Calculated properties

The (110) surface of ZrNF (space group F-43m) (9.1 Å film) was studied in GGA-PBE (remark: doubtful: it includes the strain energy of another functional's geometry), where its γ_surf equals 0.82 J m⁻².
Substitutional carbon on the nitrogen site (C_{N}) (site 2 of 4) in GeSi2N4 (space group Cc, #9) (1 in 16) was studied in GGA-PBE, where its a-axis lattice constant equals 6.601 Å, its b lattice parameter equals 9.385 Å, its unit-cell edge length c equals 5.763 Å, its average bond length at the dopant site (3 nearest neighbors) equals 1.862 Å and its volume change per atom equals 1.185 %.
Within r²SCAN, the (001) surface plane of NbPS (space group Immm, #71) (18.0 Å film) is found to have a workfunction of 5.19 eV.
ordered InAs0.5Sb0.5 (space group Pmn21, #31) was studied in MACE-MPA-0 (machine-learned potential), where its mean atomic volume equals 32.8 Å³ per atom.
Within GGA-PBEsol, In6AlGaTe7S (space group Cm, #8) is found to have a formation energy per atom of -0.32 eV per atom.
Within r²SCAN, the (311) surface plane of CoCu2 (space group Fm-3m, #225) (8.2 Å film) (remark: doubtful: it includes the strain energy of another functional's geometry) is found to have a γ_surf of -0.19 J m⁻².
A (100) thin film of Ni2Ag3 (about 8 Å thick, with Mg for the outermost Ag) was studied in GGA-PBEsol, where its workfunction equals 3.77 eV.
Substitutional arsenic on the oxygen site (As_{O}) (next to 3 W) in WVO4 (space group P-6m2, #187) (1 in 16) was studied in PBE+D3(BJ), where its density of states N(E) averaged over approximately E_F ± 0.4 eV equals 0.367 states/eV per atom, its near-E_F spin polarization equals -21.08 %, its total magnetization of the cell equals 2.039 Bohr magnetons and its largest single-site spin moment (m_max) equals 0.419 Bohr magnetons.
A 2D slab of ordered GaTe0.5Se0.5 (space group R3m, #160) (2 layers) was studied in PET-OMat-S+D3(BJ) (machine-learned potential), where its cleaving energy equals 0.31 J m⁻².
The neutral tantalum vacancy (V_{Ta}) (site 2 of 3) in TiTa3Al2C2 (space group P3m1, #156) (32-atom cell) was studied in r²SCAN, where its mean radial shift ⟨Δr⟩ of the defect's first neighbours (negative if inward) equals -0.001 Å and its largest displacement of a host atom equals 0.085 Å.
Within r²SCAN, an iron substitutional (Fe_{Rh}) in face-centered cubic Rh (6.25% Fe) is found to have an a-axis lattice constant of 3.798 Å, an average bond length at the dopant site (12 nearest neighbors) of 2.679 Å and a volume change per atom of -0.486 %.
Within GGA-PBEsol, Ga substituting for Cd in hcp Cd (space group P63/mmc) (1 in 36) is found to have an a-axis lattice constant of 2.912 Å, a unit-cell edge length c of 5.719 Å, an average bond length at the dopant site (12 nearest neighbors) of 3.105 Å and a volume change per atom of -0.046 %.